compound; method; Ti-H distance (centre to ligand) [Å]; intrinsic atomic orbital charge on the central Ti [e]; Bader charge on the central Ti [e]
gaseous TiH3; PBE0-D3(BJ); 1.730; 1.12; 1.64